compound, symmetry, method, formation energy [eV/atom], lab value
molybdenum oxide MoO3, P2/c, r²SCAN+U, -1.90, MoO3 (Pnma): formation enthalpy = -180 kcal/mol